DFT (r2SCAN) run on Fe3CoPd4Mn4Ni4 [P2/m] (remark: doubtful: it includes the strain energy of another functional's geometry) finished: formation energy from the elements = 0.05 eV atom⁻¹
rMS-RPBEl run on ZrWMoS6 [Cm], sheet, 2L finished: conduction band minimum below the vacuum level = 5.65 eV
PET-MAD-S 1.6 (machine-learned potential) run on Y3ScAg2 [P4/mmm] finished: elastic modulus C44 = 37.06 GPa, ν_VRH = 0.294, longitudinal sound speed in the polycrystalline material = 3.966 km/s, polycrystalline shear wave velocity = 2.142 km/s, elastic Debye temperature θD = 241.2 K
HSE12 run on Ta4GaB [P4/mcc] finished: density of states N(E) averaged over approximately EF ± 0.4 eV = 0.351 states/eV per atom
DFT (r2SCAN) run on ZnInF5 [C2/c], substitutional O impurity at the F site (site 1 of 3), 1 out of 20 finished: calculated gap between the highest occupied and lowest unoccupied levels = 1.293 eV
HSEsol run on Hf2TiS5Se, neutral Se-on-S antisite (site 2 of 5) in a sheet, 27-atom cell finished: IP = 6.54 eV
rev-vdW-DF2 run on Mg2ZnTe3 [Cc], (010) surface plane, 20.1 Å thick film (remark: doubtful: it includes the strain energy of another functional's geometry) finished: surface energy σ = 0.41 J m-2
DFT-PBEsol run on ZrPtAl [P-62c], substitutional Au impurity at the Pt site (next to 6 Al and 3 Zr), 1 out of 12 finished: density of states N(E) averaged over approximately EF ± 0.4 eV = 0.466 states/eV per atom
SevenNet-0 (machine-learned potential) run on Nb2CuSn [P4/mmm], neutral Nb vacancy, 32-atom simulation cell, with respect to the elemental phases finished: ΔEf = 1.12 eV
TASK run on SrHOI [Pnma] finished: calculated band gap Eg = 6.44 eV
DFT-PBEsol run on BaMg2Ag4 [I4/mmm], neutral Mg antisite on the Ag site, 28 atoms per supercell finished: density of states N(E) averaged over approximately EF ± 0.4 eV = 0.400 states/eV per atom
hybrid DFT (HSE06) run on rhombohedral lanthanum cobalt manganese oxide, (11-20) surface plane, 5.5 Å thick film finished: net magnetization = 0.60 Bohr magnetons per atom
DFT (r2SCAN) run on Mn5NiS8 [I-4m2], Cu substituting for Mn (4-fold site), 1 in 10 (remark: doubtful) finished: ΔE_sub = 1.12 eV
r2SCAN+SOC run on ScHf2Zr4Ti [P4/mmm], neutral Sc antisite on the Hf site (next to 4 Ti and 8 Zr), 32-atom simulation cell, with respect to the elemental phases (remark: doubtful: it includes the strain energy of another functional's geometry) finished: ΔEf = -0.02 eV
MGGAC run on In6As5Sb [P-1], Ge substituting for As (site 2 of 3), 1 in 10 finished: density of states N(E) averaged over approximately EF ± 0.4 eV = 0.450 states/eV per atom
DFT-PBEsol run on hexagonal iron monogermanide [P6/mmm], substitutional Rh impurity at the Ge site (site 2 of 2), 1 out of 18 finished: ΔE_sub = 0.98 eV